Calculated properties

Ca₄ClIP₂ in R-3m, #166 by PBEsol → heat of formation -1.6 eV per atom